transition-state theory on optB88-vdW//r2SCAN+rVV10 run on amorphous SiO2 with 4.1 OH per nm², HfCl4 adsorbed, 1.45 nm² cell (remark: not checked against measurements; one patch of a glass that a learned potential made; the slab has a lower form) finished: Arrhenius activation energy of molecular desorption (250 °C) = 1.16 eV, log10 of the rate constant of molecular desorption in s⁻¹ (150 °C) = 3.5, log10 of the rate constant of molecular desorption in s⁻¹ (250 °C) = 6.2, log10 of the rate constant of molecular desorption in s⁻¹ (350 °C) = 8.0, log10 of the rate constant of molecular desorption in s⁻¹ (450 °C) = 9.3
transition-state theory on rev-vdW-DF2//r2SCAN+rVV10 run on a-Si3N4 with 4.3 NH2/nm² and 4.3 NH/nm², bis(ethylcyclopentadienyl)ruthenium adsorbed on a full inhibitor layer of 2,2,6,6-tetramethyl-3,5-heptanedione (enol) (bound by Hthd + NH2* → C11H19O2* + NH3; 1.7 per nm²), less one molecule per cell,, surface cell area 1.16 nm² (remark: not checked against measurements; crowded by its periodic images; one patch of a glass that a learned potential made; the reference layer relaxed to a lower form; the slab has a lower form; with estimated vibrations) finished: Arrhenius activation energy of molecular desorption (250 °C) = 0.80 eV, log10 of the rate constant of molecular desorption in s⁻¹ (150 °C) = 8.7, log10 of the rate constant of molecular desorption in s⁻¹ (250 °C) = 10.6, log10 of the rate constant of molecular desorption in s⁻¹ (350 °C) = 11.8